DFT results

* iodine-doped SnO₂ (space group P42/mnm) with 3.12% of the oxygen substituted (1.7×10²¹ dopant atoms/cm³), periodic array of neutral dopants, undoped r2SCAN lattice, site symmetry m, no SOC: TASK on r2SCAN geometries (remark: not checked against measurements; the host is distorted throughout the cell; another form is close in energy, and other methods may prefer it) calculated centroid of the I p-derived gap state above the VBM 0.49 eV, calculated onset of the I p impurity band in the band gap, measured from the valence band top 0.36 eV, calculated E_top − E_VBM of the I p level in the gap 0.60 eV, degree of filling of the iodine p level in the forbidden gap 100 %, I localization of the in-gap I-p level 31 %